compound & space group & case & functional & tensile surface stress averaged over directions [N/m] \\
\hline
Sc2Sb & P4/nmm, no. 129 & (100) surface, outermost layer Sc2Sb, subsurface Sc2Sb & r2SCAN & 1.5 \\